First-principles data

Calculations on the first transition state in the aqueous cleavage of the Si-C bond of Si(OH)2F-CH2SiH3 (a cluster model of SiC or SiCO) by water (helped by ethylenediamine) (3 further explicit waters, etchant at 1 mol/L, associative path; at this point: Si-O forms and 2 H transfers) with ωB97M-V/SMD//B3LYP-D4 yield a bond order (Wiberg) of the Si–C linkage to the departing fragment of 0.75, an IAO atomic charge at the Si centre of 1.81 e, an IAO charge on the leaving C of -1.12 e and a WBI of the forming Si–O bond of 0.32.